Simulation summary

| Formula | System | Method | Remark | Result |
|---|---|---|---|---|
| theta-Al2O3 | Hf_Al center, minimum-energy configuration at every charge state | DFT-HSE06 | the supercell may bias an open shell's anisotropy; not checked against measurements | ε(0/-1) − E_VBM at ΔV/V = -1.5% (hydrostatic) 5.848 eV; ε(0/-1) − E_VBM at ΔV/V = +1.5% (hydrostatic) 5.810 eV; defect level E(0/-1) − Ev, (001) biaxial strain of -2% 5.818 eV; defect level E(0/-1) − Ev, (001) biaxial strain of +2% 5.829 eV; thermodynamic transition level ε(0/-1) relative to the valence band maximum, uniaxial stress along [100] giving -1% strain 5.862 eV; thermodynamic transition level ε(0/-1) relative to the valence band maximum, uniaxial stress along [100] giving +1% strain 5.801 eV |
| amorphous Si3N4 with 4.3 NH2 and 4.3 NH per nm² | reaction [C7H5O2]* + Ru(tmm)(CO)3 → [C7H5O2]Ru(tmm)(CO)2* + CO (Ru(tmm)(CO)3 = tricarbonyl(trimethylenemethane)ruthenium) at a full inhibitor layer of benzoic acid (bound by PhCOOH + NH2* → C7H5O2* + NH3; 4.3 per nm²), 1.16 nm² cell | r²SCAN+rVV10 | not checked against measurements; from a constrained structure, not a true saddle; its edge-sharing tetrahedra may be unusually reactive; one patch of a glass that a learned potential made; the slab has a lower form | saddle-point energy relative to the isolated reactants 4.99 eV; transition-state energy relative to the adsorbed state 5.48 eV |